Calculated properties

Na₂ZnGaF₈ [Cmmm] by r²SCAN -> enthalpy of formation -2.61 eV atom⁻¹
Ti₅Si₃O [P6₃/mcm] by r²SCAN -> enthalpy of formation -1.31 eV atom⁻¹
MnAu₅Zn₄ [P4/mmm] by r²SCAN -> enthalpy of formation -0.24 eV atom⁻¹
Rb2MoSe3 [C2/m] by r2SCAN+rVV10 -> enthalpy of formation -1.00 eV atom⁻¹
SrHfTe₃ [C2] by r2SCAN+rVV10 -> enthalpy of formation -1.31 eV atom⁻¹
CaCoSi₂ [Cmcm] by r²SCAN -> enthalpy of formation -0.52 eV atom⁻¹
SrPtBi [P-6m2] by r2SCAN+rVV10 -> enthalpy of formation -0.83 eV atom⁻¹
Nb₂MoMn [Fm3̄m] by r²SCAN -> enthalpy of formation -0.01 eV atom⁻¹
CsTlPbF₄ [I4mm] by r²SCAN -> enthalpy of formation -2.40 eV atom⁻¹
LiSc₃Br₈ [R3̄m] by r2SCAN+rVV10 -> enthalpy of formation -1.84 eV atom⁻¹
NdCo2B2 [P21/c] by r²SCAN -> enthalpy of formation -0.40 eV atom⁻¹
HfRuRhGa [F4̄3m] by r²SCAN -> enthalpy of formation -0.88 eV atom⁻¹
La₅Mg₄Al [P4/mmm] by r²SCAN -> enthalpy of formation -0.18 eV atom⁻¹
Sr₂AuGe₂ [C2/m] by r²SCAN -> enthalpy of formation -0.74 eV atom⁻¹
TlFeF3 [Cmmm] by r2SCAN+U -> enthalpy of formation -2.31 eV atom⁻¹
Ca₃Nb₄O₁₂F₂ [R3̄m] by r²SCAN -> enthalpy of formation -3.25 eV atom⁻¹
Ca₄Ag₃Au [Pmm2] by r²SCAN -> enthalpy of formation -0.44 eV atom⁻¹
KHPo [Pm] by r2SCAN+rVV10 -> enthalpy of formation -0.57 eV atom⁻¹
C14H10FNO2 [P-1] by r2SCAN+rVV10 -> enthalpy of formation -0.21 eV atom⁻¹
CaYPS [R3m] by r²SCAN -> enthalpy of formation -2.08 eV atom⁻¹
C₁₀H₈Br₂Cl₂N₂Pt [P1̄] by r2SCAN+rVV10 -> enthalpy of formation -0.09 eV atom⁻¹
La2Cu4AuSi3 [P-4m2] by r²SCAN -> enthalpy of formation -0.52 eV atom⁻¹
Rb₂SrPu₂O₇ [Aem2] by r2SCAN+U -> enthalpy of formation -2.83 eV atom⁻¹
Pd₂InSb [P6̄m2] by r²SCAN -> enthalpy of formation -0.48 eV atom⁻¹